Calculated properties

HISS gives W incorporated on the Ti sublattice in Mo2TiSi2C5 (No. 160) (1 in 4) an electronic density of states near the Fermi level (within about 0.4 eV) of 0.244 states/eV per atom. PBEsol0 predicts that SnTiSrBaO6 (No. 216) has a calculated band gap Eg of 5.4 eV.